At the PET-MAD-S 1.6+D3(BJ) (machine-learned potential) level, ZnCdSn2As3Sb (P1) shows a volume of 27.8 Å³ per atom. According to LDA, ordered ZnSnP₀.₅Sb₀.₅Bi (P1) has an electronic density of states near the Fermi level (within about 0.4 eV) of 0.100 states/eV per atom. At the HISS level, InSbS₃ (C2/m) shows an effective mass of electrons of 0.43 m_e. According to r2SCAN+D4, Ga₂AlB₂P₅ (Cm) has an E_form of -0.39 eV atom⁻¹. According to SOGGA, a neutral vacant Ca site (Va_Ca) in CaPd₂O₄ (I4₁/a) (supercell of 28 atoms) has an electronic density of states near the Fermi level (within about 0.4 eV) of 0.781 states/eV per atom. According to LDA, the (010) face of Ca₃Ni₂Sn₄ (C2/m) (9.1 Å thin film) has an electronic density of states near the Fermi level (within about 0.2 eV) of 0.653 states/eV per atom. According to GGA-PBEsol, Mg₃Au₂In₄ (C2/m) has a ρ_calc of 7.728 g/cc, a mean nearest-neighbour distance of 2.764 Å, an a-axis lattice constant of 12.92 Å, a b lattice parameter of 4.303 Å, a c lattice constant of 8.838 Å and an angle between the a and c axes of the conventional cell of 125.9 deg. At the HSE06 level, CdSn₂Se₂S (I4/mmm) shows an electronic density of states near the Fermi level (within about 0.4 eV) of 0.047 states/eV per atom. At the GGA-PBEsol level, a neutral Ir-on-K antisite (Ir_K) in potassium hexafluoroiridate(IV) (P-3m1) (pure-element reservoirs, 27-atom supercell) shows a formation energy of 7.71 eV. According to HSE12, Cs₂BaI₄ (C2/m) has a computed E_g^dir of 4.912 eV and a hole effective mass m_h* harmonically averaged over directions of 0.939 m_e. At the vdW-DF-C09 level, the (11-20) face of RbLi₂InCl₆ (R-3) (12.7 Å thin film) shows an IP of 7.18 eV. According to r²SCAN, neutral O in an interstitial position (Oᵢ) in MnCoPd₆ (P4/mmm) (supercell of 32 atoms) has an electronic density of states near the Fermi level (within about 0.4 eV) of 0.769 states/eV per atom, a spin polarisation of the electronic states near the Fermi level of -31.05 % and a maximum spin magnetic moment on a single atom of 4.195 μ_B. At the GGA-PBEsol level, Pt8PdAl2 (C2/m) shows an electronic density of states near the Fermi level (within about 0.4 eV) of 0.726 states/eV per atom. According to LDA, a Sb substitutional on Mg (Sb_Mg) in Mg₆SiO₈ (Fm-3m) (substitution level 1/12) (remark: doubtful) has a M_tot per cell of 0.268 μ_B and a maximum spin magnetic moment on a single atom of 0.062 μ_B. According to HSEsol, a sheet of NaTaOCl4 has an IP of 8.85 eV. At the r²SCAN level, neutral H in an interstitial position (Hᵢ) in ScBiSe (P4/nmm) (supercell of 24 atoms) shows an electronic density of states near the Fermi level (within about 0.4 eV) of 0.499 states/eV per atom. According to LDA, a Ga substitutional on Si (Ga_Si) (site 4 of 6) in Si₈CGe₇ (Pmm2) (substitution level 1/16) (remark: doubtful: it includes the strain energy of another functional's geometry) has an energy of substitution of 0.55 eV. According to HSE06, the (110) face of MnNiSn (F-43m) (6.1 Å thin film) has an electronic density of states near the Fermi level (within about 0.2 eV) of 0.307 states/eV per atom and a maximum spin magnetic moment on a single atom of 4.369 μ_B. According to LDA, Pb₃Se₂S (Cmcm) has an E_form of -0.56 eV atom⁻¹. According to LC-ωPBE, an As substitutional on Te (As_Te) in ordered Mg₀.₂₅Cd₀.₅Hg₀.₂₅Te (I-4) (substitution level 1/16) has a maximum spin magnetic moment on a single atom of 0.282 μ_B. Experiment gives bulk Ta2Ge (phase not stated) a band gap of 0 eV (a metal, no gap). At the HISS level, the (101) surface of Ta2Ge (I4/mcm) (8.0 Å film) shows a computed bandgap energy of 0.00 eV. According to r²SCAN, a neutral vacant Ge site (Va_Ge) (site 4 of 7) in Ge₇Si₄C (Cm) (supercell of 36 atoms) (remark: doubtful: the result may have an error that comes from the set-up or the analysis) has an average outward displacement of the defect's nearest neighbors of 0.418 Å. At the r²SCAN level, a Bi substitutional on Si (Bi_Si) in Ti₃SiO₈ (P2/m) (substitution level 1/4) shows an a-axis lattice constant of 4.565 Å, a b lattice parameter of 2.935 Å, a c lattice constant of 9.115 Å, a mean distance between the dopant and its 6 nearest neighbours of 2.170 Å and a per-atom volume change ΔV/V_0 of 4.404 %. According to PET-OMat-S (machine-learned potential), SrCa₈Pd₆ (R-3) has a lowest Γ-point phonon frequency excluding acoustic modes (imaginary reported as negative) of 46.98 cm^-1.